Calculated properties

Crystal; Symmetry; System; Method; Remark; Result
CaRu2C2; I4/mmm, #139; (100)-oriented surface, film thickness 3.8 Å; r2SCAN; -; theoretical band gap 0.00 eV
FePd2Ni6; C2/m, #12; (001)-oriented surface, film thickness 10.8 Å; HSE06; doubtful: it includes the strain energy of another functional's geometry; surface energy 1.41 J/m²
Ni3Al2; Fdd2, #43; (100)-oriented surface, film thickness 8.4 Å; PBEsol; -; surface energy 2.15 J/m²
Zr4In2N; I41/amd, #141; -; SevenNet-l3i5 (machine-learned potential); -; bulk modulus 114 GPa
GaAl4B3N8; Cm, #8; neutral nitrogen vacancy (site 5 of 8), 48-atom supercell, referenced to the pure elements; PBEsol; -; formation energy 4.85 eV
AgZn4; C2/m; -; r2SCAN; -; shortest distance between two atoms 2.682 Å
La2Rh3PdSn2; P3m1, #156; aluminum on the tin site (next to 3 Pd and 3 Rh), sublattice concentration 1/8; r2SCAN; -; "lattice constant a 4.521 Å; lattice constant c 9.590 Å; mean distance from the doped site to its 6 nearest neighbours 2.616 Å; change in volume per atom -0.844 %"
ordered Mg2.5Zn0.5In; C2/m, #12; tin on the indium site, sublattice concentration 1/8; r2SCAN; -; substitution energy 0.09 eV